According to CCSD(T)//ωB97X-D3(BJ), dissociative electron capture by gaseous AuF$_2$ to give AuF + F⁻ (remark: not checked against measurements; includes a large, rough spin-orbit shift) has a thermochemical reaction threshold ΔE(0 K) of -0.49 eV. At the PBE0-D3(BJ)//ωB97X-D3(BJ) level, dissociative electron capture by gaseous FeBr(CO) to give Fe(CO) + Br⁻ (remark: not checked against measurements; a ground state's spin is unsure) shows a thermochemical reaction threshold ΔE(0 K) of 1.02 eV. According to CCSD(T)//ωB97X-D3(BJ), the gas-phase ion-pair formation e⁻ + P(vinyl)3 → P(vinyl)2⁺ + C2H3⁻ + e⁻ (remark: not checked against measurements) has a thermochemical reaction threshold ΔE(0 K) of 9.97 eV. According to PBE0-D3(BJ)//ωB97X-D3(BJ), the gas-phase dissociative electron attachment e⁻ + TaCl3(OiPr) → TaCl3 + OiPr⁻ (remark: not checked against measurements; a ground state's spin is unsure) has a thermochemical reaction threshold ΔE(0 K) of 2.95 eV. At the r²SCAN-D4//ωB97X-D3(BJ) level, the gas-phase dissociative electron attachment e⁻ + Zn(OMe)2 → Zn(OMe) + OCH3⁻ (remark: not checked against measurements) shows a thermochemical reaction threshold ΔE(0 K) of 1.91 eV. At the ωB97M-V//ωB97X-D3(BJ) level, the F-loss channel forming TaCl$_4$⁻ in DEA to gaseous TaFCl$_4$ (remark: not checked against measurements; a ground state's spin is unsure) shows a thermochemical reaction threshold ΔE(0 K) of 3.35 eV. At the CCSD(T)//ωB97X-D3(BJ) level, the gas-phase ion-pair formation e⁻ + WO2H2 → WO2H⁺ + H⁻ + e⁻ (remark: not checked against measurements; some of this molecule's thresholds have a large triples correction) shows a thermochemical reaction threshold ΔE(0 K) of 11.59 eV. At the r²SCAN-D4//ωB97X-D3(BJ) level, the gas-phase ion-pair formation e⁻ + TiCl3(OPh) → TiCl2(OPh)⁺ + Cl⁻ + e⁻ (remark: not checked against measurements; a ground state's spin is unsure) shows a thermochemical reaction threshold ΔE(0 K) of 8.38 eV.